DFT results

| Compound | Space group | Case | Theory | Result | experiment |
|---|---|---|---|---|---|
| ordered AlAs0.5P0.5 | R3m, rhombohedral | (1,1) superlattice | DFT-LDA | transverse sound velocity vt of the polycrystalline aggregate 3.755 km s⁻¹; θD from the mean sound velocity 448.0 K | - |
| CoPt | P4/mmm, tetragonal | (3,3) superlattice | DFT (PBE) | ρ_calc 15.68 g cm⁻³; nearest-neighbor distance averaged over all atoms 2.568 Å; lattice parameter along the a axis 2.710 Å; c lattice constant 10.99 Å; average distance between Co and its 12 nearest neighbours 2.589 Å; average distance between Pt and its 12 nearest neighbours 2.759 Å | CoPt (phase not stated): density 15.7 g/cm³ (X-ray density) |
| SnS2 | - | sheet, two layers, parallel, S over a deeper S | PBE+D3(BJ) | ionization potential (IP) 6.73 eV | - |
| Ag2InGaSe4 | I-4 | 3 + 3 superlattice | DFT (r2SCAN) | atomic volume 26.5 Å3/atom | - |
| C3Si2Ti | P6_3mc, hexagonal | - | DFT (PBEsol) | atomic volume 11.2 Å3/atom | - |
| AlAs2Ga2InP2 | Pm, monoclinic | (3,3) superlattice | PET-OMAD-S (machine-learned potential) | atomic volume 22.8 Å3/atom | - |
| Bi4O4STe | P4/mmm, tetragonal | (1,1) superlattice | MACE-MPA-0 (machine-learned potential) | formation energy per atom -1.06 eV/atom | - |
| Al2As2Sc2TaV | Pm, monoclinic | (1,1) superlattice | DFT (PBE) | formation energy per atom -0.43 eV/atom | - |
| SeTeW | - | two-dimensional crystal, 2L, θ = 180°, Te-over-hollow registry | PBE+D3(BJ) | computed band-gap energy 0.90 eV | - |
| tungsten(IV) telluride | - | two-dimensional crystal, 2L, parallel orientation, Te eclipsing Te | SCAN | ionization potential (IP) 4.76 eV | - |
| dibismuth tritelluride | - | two-dimensional crystal, 2L, θ = 180°, Te aligned over a deeper Te atom | PBE+D3(BJ) | lattice parameter along the a axis 4.344 Å; nearest-neighbor distance averaged over all atoms 3.092 Å; thickness t measured between outermost atomic centres 17.92 Å; centre-to-centre interlayer spacing 10.35 Å | - |
| NaInI4 | P3m1 | - | PBE+D3(BJ) | lattice parameter along the a axis 4.329 Å; c lattice constant 12.81 Å; ρ_calc 5.155 g cm⁻³; nearest-neighbor distance averaged over all atoms 3.091 Å; average distance between Na and its 6 nearest neighbours 3.122 Å | - |
| Br4ClCs2ISn2 | P4/mmm, tetragonal | (2,2) superlattice | DFT (PBEsol) | formation energy per atom -1.34 eV/atom | - |
| MoSeTe | R3m, rhombohedral | - | PBE+D3(BJ) | ρ_calc 7.655 g cm⁻³; nearest-neighbor distance averaged over all atoms 2.597 Å; lattice parameter along the a axis 3.395 Å; c lattice constant 19.72 Å; average distance between Te and its 3 nearest neighbours 2.710 Å | - |
| GeMoSiTi | P-6m2, hexagonal | (2,2) superlattice | DFT-LDA | D(E) averaged from about 0.4 eV below to about 0.4 eV above EF 0.640 states/eV per atom | - |
| AlGaO3 | Cm, monoclinic | - | DFT (PBEsol) | formation energy per atom -2.53 eV/atom | - |